A V_Sr (q = 0) center in SrCeN2 (R-3m) (relative to the pure elements, supercell of 28 atoms) was studied in DFT (PBEsol), where its defect formation enthalpy ΔH_f equals 4.5 eV.
Within DFT (PBEsol), Ti4Ta4W3 (C2/m) is found to have an average volume per atom of 17 Å3/atom.
Within DFT (PBEsol), RbMnVBr6 (P312) (remark: without LO-TO splitting) is found to have a highest optical phonon frequency at Γ of 259 cm⁻¹.
Within r2SCAN meta-GGA, a Si_i (q = 0) center in LaRhPdSi2 (I-4m2) (relative to the pure elements, supercell of 25 atoms) is found to have a defect formation enthalpy ΔH_f of 2.4 eV.